initially bare Ge(100), with buckled dimers (p(2×2)), then modified (added HF: 4.7 per nm²), recoil ejection of F from the surface, kick along the outward normal to the F atom, which has 1 F-Ge bond to the surface and is outermost, 1.28 nm² cell at 0 K, one trajectory after a recoil of 5.554 eV; r2SCAN molecular dynamics; force pulling the F back (at 7.55 fs) 3.37 eV/Å; force pulling the F back (at 16.39 fs) 2.39 eV/Å; force pulling the F back (at 26.89 fs) 1.29 eV/Å; force pulling the F back (at 40.39 fs) 0.68 eV/Å; force pulling the F back (at 55.39 fs) 0.34 eV/Å
rearranged form of bare monoclinic HfO2(001), then modified (O replaced by 2 F: 8.5 per nm²), recoil ejection of F from the surface, kick along the outward normal to the F atom, which has 3 F-Hf bonds to the surface and lies 2.54 Å below the highest atom, 1.06 nm² cell at 0 K, one trajectory after a recoil of 16.88 eV; r2SCAN molecular dynamics; force pulling the F back (at 4.15 fs) 2.36 eV/Å; force pulling the F back (at 8.45 fs) 6.20 eV/Å; force pulling the F back (at 12.41 fs) 10.36 eV/Å; force pulling the F back (at 18.17 fs) 6.46 eV/Å; force pulling the F back (at 26.01 fs) 2.62 eV/Å; force pulling the F back (at 34.91 fs) 1.91 eV/Å
Si0.5Ge0.5(100)-(2×1), with one H on each dimer atom, then modified (added HF: 3.3 per nm²), recoil ejection of F from the surface, kick along the outward normal to the F atom, which has 1 F-Si bond to the surface and is outermost, 1.22 nm² cell at 0 K, one trajectory after a recoil of 8.195 eV; r2SCAN molecular dynamics; force pulling the F back (at 6.14 fs) 4.43 eV/Å; force pulling the F back (at 13.36 fs) 3.56 eV/Å; force pulling the F back (at 22.06 fs) 2.56 eV/Å; force pulling the F back (at 31.06 fs) 1.55 eV/Å; force pulling the F back (at 44.56 fs) 0.87 eV/Å; force pulling the F back (at 59.56 fs) 0.48 eV/Å